Compound & Symmetry & Case & Functional & Result \\
\hline
HfO$_{4}$Sn & P$\bar{4}$2$_{1}$m & - & rVV10 & computed minimum direct band gap 2.607 eV \\
GeNi$_{4}$Si$_{3}$ & Pm & - & PET-OMat-S (machine-learned potential) & bulk modulus B 156 GPa \\
B2Se3 & R-3c & - & r²SCAN+rVV10 & mass per unit volume 4.037 g/cm3; average nearest-neighbor distance ⟨d$_{NN}$⟩ 1.958 Å; lattice parameter a 5.814 Å; unit cell dimension c 21.80 Å; average Se-site bond length (2 nearest neighbors) 1.958 Å \\
GaN$_{2}$OP & Cm & - & DFT (PBEsol) & shortest center-to-vertex distance in the P coordination polyhedron 1.567 Å; longest P bond length in the first coordination shell 1.670 Å \\
MoReS4 & Pm & - & PBE+D3(BJ) & shortest center-to-vertex distance in the Mo coordination polyhedron 2.398 Å; longest Mo bond length in the first coordination shell 2.443 Å \\
zinc-blende GeSi & - & - & DFT-LDA & computed minimum direct band gap 1.714 eV \\
Mo$_{2}$N$_{3}$Nb & P$\bar{6}$ & under uniaxial strain of +1.5% in the [0001] direction & r2SCAN meta-GGA & mean density of states in a window of roughly ±0.2 eV centred on E$_{F}$ 0.759 states/eV per atom; ΔE vs. the undeformed cell 3.155 meV/atom; axial stress under uniaxial loading (tensile positive) 6.304 GPa \\
Al$_{2}$NbRu$_{4}$Ti & P4/mmm & (001) in-plane biaxial strain of +2% & r2SCAN meta-GGA & lattice parameter a 4.403 Å; unit cell dimension c 6.017 Å; mass per unit volume 8.529 g/cm3; average nearest-neighbor distance ⟨d$_{NN}$⟩ 2.663 Å; shortest center-to-vertex distance in the Al coordination polyhedron 2.660 Å; longest Al bond length in the first coordination shell 2.673 Å \\